DFT results

CdMg3Te4 (space group #215), Ir incorporated on the Mg sublattice (Ir_{Mg}), ordered alloy; r2SCAN+rVV10 (remark: this charge state isn't settled); Bader charge of the Ir atom (defect charge +1): -0.13 e